DFT results

trigonal selenium (P3121), +1.5% uniaxial strain along [1-100] / HSE06+D3 / lowest optical phonon at the zone centre (negative if imaginary) 85.03 cm⁻¹
hexagonal YRbS2 (P63/mmc) / r2SCAN / lowest optical phonon at the zone centre (negative if imaginary) 47.26 cm⁻¹ / mean electronic relative permittivity 4.413 / long-wavelength refractive index (mean over directions) 2.101 / birefringence (extraordinary less ordinary index) -0.197